Simulation summary

r2SCAN+rVV10 gives an N atom (bonded to 2 C and Si, and to Hf of the surface) of intact adsorbed SiMe3(NMe2) on clean m-HfO2(001) (areal coverage of 0.95 per square nanometer) (remark: the surface is metastable, as it has a lower form; a bond of the surface opens) a N-C bond distance of 1.49 Å, a N-Si bond distance of 1.84 Å, a r(N_ads–Hf_surf) of 2.36 Å and a perpendicular height above the outermost heavy atom of the adsorbate-free substrate of 1.8 Å. r2SCAN+rVV10 predicts that an N atom (in C6H14NSi; bonded to 2 C and Si) of reacted SiH3(NiPr2) (split into C6H14NSi (on Pt) and 3 × H (on Pt)) on bare Pt(111) (coverage 0.94 per nm²) (remark: other products may be lower) has a N-C bond distance of 1.48 Å, a N-Si bond distance of 1.67 Å and a perpendicular height above the outermost heavy atom of the adsorbate-free substrate of 3.3 Å.